Nb3Ir (Pm-3n) was studied in AM05, where its density of states within about 0.4 eV of the Fermi level equals 0.772 states/eV per atom.
Within r2SCAN+D3(BJ)-ATM, the (110) face of Sc5As4Se (I4/m) (6.0 Å slab) is found to have a calculated band gap of 0.0 eV.
Re_Si (4-fold site) in Pt2Si3 (P6_3/mmc) (site fraction 1/18) was studied in DFT-r2SCAN, where its substitution energy equals 2.8 eV.
Within r2SCAN+rVV10, the (001) face of Ca2SiO4 (C2/c) (8.9 Å slab) is found to have an electron affinity of 2.3 eV.
Within DFT-r2SCAN, Zn_Ag in Ba5Ag2Sn (Fmmm) (site fraction 1/8) is found to have a lattice constant a of 12.80 Å, a lattice constant b of 12.78 Å, a lattice constant c of 16.10 Å, a mean distance from the doped site to its nearest neighbour of 2.712 Å and a change in volume per atom of 0.057 %.
Within DFT-PBEsol, Cr3MnO8 (Cm) is found to have a volume of 11 Å³ per atom.
ZrPtSi (P-62m) was studied in PET-MAD-S 1.6+D3(BJ) (machine-learned potential), where its formation energy equals -1.2 eV per atom.
Nb3Au2 (I4/mmm) was studied in rev-vdW-DF2, where its density of states within about 0.4 eV of the Fermi level equals 0.669 states/eV per atom.